Formula, Symmetry, Method, Remark, Largest spin moment on one atom [μB]
CdI2-type VBr2, "P-3m1, trigonal", LDA (VWN), not the ground state, 2.597